Computed values

Calculations on a neutral Mn vacancy in Cs2TlMnCl6 [Fm-3m] (40-atom cell) with HSE12s yield a net spin moment of the cell of 15 μB and a largest spin moment on one atom of 4.559 μB.
With DFT-r2SCAN, we obtain for Zr₄NbGa₃(101) surface [I4/mcm] (film 11.7 angstroms in thickness) a surface energy of 1.90 J/m2.
With r²SCAN+SOC, we obtain for bismuth at the arsenic position (Bi_As) in wurtzite GaAs [P6₃mc] (1 of 24 replaced) (remark: doubtful: it includes the strain energy of another functional's geometry) a substitution energy of 1.41 eV.
Calculations on Nb₁₀C₇(010) surface [C2/m] (film 15.5 angstroms in thickness) with DFT-PBEsol yield a mean distance to the nearest neighbour of 2.117 Å, a distance between the film's outermost nuclei of 13.85 Å and a shortest distance between two atoms of 2.030 Å.
Calculations on MgHg₂Te₃ [Imm2] with DFT-PBEsol yield a volume of 34.2 Å³/atom.
Calculations on NbW₃Mo₈(010) surface [Cmmm] (film 9.4 angstroms in thickness) with BEEF-vdW yield a work function of 4.32 eV.
With r²SCAN+SOC, we obtain for La2SbO2 [I4/mmm] a density of states within about 0.2 eV of the Fermi level of 0.174 states/eV per atom.
Calculations on Sr substituting for Cd in CdIn2O4 [I41/amd] (1 in 4) with DFT-HSE06 (remark: doubtful: it includes the strain energy of another functional's geometry) yield a substitution energy of -3.36 eV.
Calculations on TbNiAl₂(001) surface [Cmcm] (film 6.8 angstroms in thickness) with DFT-PBEsol yield a surface energy of 1.81 J/m2.
Calculations on copper at the platinum position (Cu_Pt) (next to 3 Al and 5 Ru) in Ru₃Pt₄NiAl₄ [Cm] (1 of 12 replaced) with optB88-vdW (remark: doubtful: it includes the strain energy of another functional's geometry) yield a substitution energy of 1.17 eV.
With DFT-r2SCAN, we obtain for TaNb5Mo6 [Immm] a lattice constant a of 4.550 Å, a lattice constant b of 6.433 Å, a lattice constant c of 13.66 Å, a density of 10.14 g/cm³, a mean distance to the nearest neighbour of 2.784 Å and a shortest distance between two atoms of 2.781 Å.
With rVV10, we obtain for a sheet of Sc₂Bi₂Sb₂Te₉ [Cm] (2-layer-thick film) a hole mass (harmonic mean over directions) of 0.575 m_e.